Computed values

- Mg3NbPd4 (P4/mmm): DFT (r2SCAN) volume 15.7 Å³/atom